A Cl atom (bonded to Al) of intact adsorbed AlCl3 on fluorinated monoclinic HfO$_{2}$(001) surface with 7.6 bridging F atoms per nm² (coverage 0.95 per nm²) was studied in HSE06 ΔSCF on r2SCAN+rVV10 geometries (remark: its lab check passed, but had no case like this; one of several forms of this termination; the surface is metastable, as it has a lower form), where its core-level Cl 2p3/2 binding energy (from the vacuum level of the adsorbate-free surface, calibrated to one measured line) equals 204.45 eV.